First-principles data

* clean W(110) surface, surface W atom (bonded to H and 10 W, and to 2 B of the adsorbate; 0.1 Å above the adsorbate-free surface's top heavy atom) beside reacted B2H6 (split into BH3 (on W), BH2 (on W) and H (on W)), at a coverage of 0.88/nm²: r²SCAN ΔSCF on r²SCAN+rVV10 geometries (remark: its lab check passed, but had no case like this; other products may be lower) W 4f7/2 XPS peak position on a Fermi-referenced binding-energy scale calibrated with one measured line 31.38 eV, tungsten 4f7/2 core-electron binding energy shift (ΔCEBE) from the same level in the substrate -0.02 eV, initial-state W 4f7/2 chemical shift referenced to the substrate signal 0.05 eV, final-state term of ΔEB(W 4f7/2) relative to the substrate peak -0.07 eV